First-principles data

At the HISS level, a neutral selenium monovacancy (site 3 of 6) in Ga₈TeSe₆S (P3m1) (48-atom host supercell) shows a calculated largest gap near EF of 0.770 eV and a calculated occupied-unoccupied gap of 0.770 eV. According to EV93, Pt₅NiGe₄ (Amm2) has an electronic density of states near the Fermi level (within about 0.4 eV) of 0.413 states/eV per atom. According to r2SCAN meta-GGA, PtAgCu2 (P4/mmm) has a lattice parameter a of 2.818 angstrom and a unit-cell parameter c of 6.980 angstrom. At the HSE06 hybrid DFT level, the (110) surface of Ag8In3 (C2/m) (7.4 Å film) shows an electron work function of 4.26 eV.